Calculated properties

We ran harmonic transition-state theory on RPBE//rev-vdW-DF2 on the NiSi(010) surface step CH$_{3}$C(CH$_{3}$)NCH(ad) → CH$_{3}$C(CH$_{2}$)NCH(ad) + H(ad) (Ni/Si-terminated, cell edges b < a < c) and found that its log10 of the forward rate constant in s⁻¹ at 200 °C is 7.1, its log10 of the forward rate constant in s⁻¹ at 300 °C is 8.2, its log10 of the forward rate constant in s⁻¹ at 400 °C is 9.0 and its base-10 logarithm of the per-site reverse rate constant in s⁻¹ at 300 °C and unit coverages is 5.9.

We ran HSE06 on interstitial Ar in YAl3N4 (Cm) (an ordered alloy) (remark: this charge state isn't settled) and found that its nearest-neighbour Ar–N distance, charge state 0 is 2.50 Å.

When vacant O site near the boundary between non-crystalline La$_{2}$O$_{3}$ and non-crystalline SiO$_{2}$ (0.8 Å into the amorphous La2O3 from interface 2, at a site bonded to 3 La + 1 Si) is calculated with TASK (remark: one site in one model; the defect moves or rebonds away from this site; not converged with the cell's size; the same calculation in HSE06 missed its lab check), the (+1/0) charge transition level above the VBM of amorphous La$_{2}$O$_{3}$ is 1.55 eV.

When interstitial tungsten in α-Al$_{2}$O$_{3}$ (R$\bar{3}$c) (net spin 0 μB at charge 0 and 1 μB at charge -1) is calculated with DD-r2SCAN (remark: a lower electronic state was found; one charge is never the lowest (negative U); one vibration describes it poorly; such values missed their lab check), the Huang–Rhys factor in charge state 0, starting from the geometry of charge state -1 is 69, the effective phonon energy ħΩ in charge state 0, along the 0/-1 configuration coordinate is 44 meV, the effective phonon energy ħΩ in charge state -1, along the 0/-1 configuration coordinate is 55 meV and the PL FWHM (0 K, hole capture, initial charge -1) is 0.51 eV.

We ran PBEsol ΔSCF on HSE06 geometries on a Ga atom (bonded to 5 O at 1.85 to 2.09 Å; 2.2 Å from the defect's centre; 3.2 Å into the amorphous InGaZnO4 from the interface) at interstitial H (charge +1; 1.0 Å into the amorphous InGaZnO4 from the interface) in a stack of amorphous HfO$_{2}$/amorphous InGaZnO$_{4}$ heterostructure (remark: atoms' shifts narrowly missed their lab check; one small model of the interface) and found that its Ga 2p BE shift (reference: mean peak position inside the amorphous InGaZnO$_{4}$, defect absent) is 0.11 eV, its Ga 2p core-level shift in the initial-state approximation, relative to the average for atoms inside the amorphous InGaZnO$_{4}$ in the absence of the defect is 0.02 eV and its Ga 2p binding energy shift arising from final-state effects, relative to the average line inside the amorphous InGaZnO$_{4}$ in the absence of the defect is 0.09 eV.

When a PKA on the O sublattice of Si$_{2}$N$_{2}$O (sinoite structure, axes c < b < a, bonded to 2 Si, 200-atom cell at 0 K, kicked about 3° off [010], 74° from pointing at a bonded neighbour, on a line that passes 1.6 Å from the Si atom 0.4 Å ahead, one trajectory after a recoil of 18.8 eV) is calculated with RPBE on r2SCAN geometries (remark: not checked against measurements), the trajectory maximum of E$_{pot}$ − E$_{pot}$(perfect crystal) is 13.53 eV.

We ran r2SCAN+rVV10 on the reaction Si-C + H2S → Si-SH + H-C of one molecule with one Si-C bond in amorphous silicon oxycarbide with 9% C and no H (modelled as Si42C10O64) (at one 1.89 Å bond picked as typical, with the attacked Si bonded to 2 O and 2 C, and the leaving C to 4 Si at angles of 82°, 112° and 120° to the bond, in the product) (remark: the glass is a bond-switching model) and found that its d(Si–C) between the attacked and leaving atoms is 2.97 Å, its internuclear distance r between the attacked silicon and the sulfur of the attacking molecule is 2.16 Å, its r(S_mol···H_transferred) is 2.72 Å and its C···H distance (leaving atom to transferred atom) is 1.10 Å.

When interstitially incorporated La in amorphous Ir$_{45}$Ta$_{55}$ (relaxed from the largest voids, mean over sites) is calculated with r2SCAN (remark: a learned potential made the glass), the Q$_{B}$(La) at the TS of the lowest-E$_{a}$ hop is 1.07 e, the V$_{Bader}$(La) at the lowest-barrier saddle point is 19.3 Å^3, the magnetic moment of La at the easiest hop's saddle is 0 Bohr magnetons and the shortest interatomic distance to La at the saddle point of the minimum-barrier jump is 2.70 Å.

When the reaction CH3OH* → CH3* + OH* on Mo(110) precovered with 2.7 CH2CHCH2 per nm² (1.12 nm² cell) is calculated with RPBE//rev-vdW-DF2 (remark: not checked against measurements), the reaction energy with each species adsorbed separately is -1.38 eV.

When the Rh(100) surface with a cyclopentadienyl adlayer (1.16 nm² cell) is calculated with r2SCAN+rVV10//rev-vdW-DF2 (remark: not checked against measurements), the average formation energy per adsorbate at a coverage of 0.9 nm⁻², relative to gas-phase CH$_{4}$ and H$_{2}$ is 3.55 eV, the average formation energy per adsorbate at a coverage of 1.7 nm⁻², relative to gas-phase CH$_{4}$ and H$_{2}$ is 3.59 eV, the average formation energy per adsorbate at a coverage of 2.6 nm⁻², relative to gas-phase CH$_{4}$ and H$_{2}$ is 3.72 eV and the average formation energy per adsorbate at a coverage of 3.4 nm⁻², relative to gas-phase CH$_{4}$ and H$_{2}$ is 3.79 eV.

When an O atom (bonded to 3 In and 1 Ga; 3.56 Å from the defect) at an O vacancy (charge 0; the missing O was bonded to 4 In; nearest metals In at 1.8 Å, In at 2.1 Å, In at 2.3 Å, In at 2.7 Å and Ga at 3.7 Å) in amorphous oxide of In and Ga in the atomic ratio 2:1 is calculated with r2SCAN (remark: such values missed their lab check; a learned potential made the glass), the nuclear quadrupole coupling constant C_Q of ¹⁷O is -2.54 MHz and the quadrupole asymmetry parameter η is 0.28.

We ran LC-ωPBE-D3(BJ)/SMD//B3LYP-D4 on neutral Si–O bond hydrolysis in Si(OH)$_{2}$F–OSi(OH)$_{3}$ (SiO$_{2}$ cluster model) in water (2 further explicit waters, in pure water, associative path) (remark: this method missed its lab check) and found that its ΔG of the product complex vs. separated reactants (25 °C) is 23.4 kJ mol⁻¹.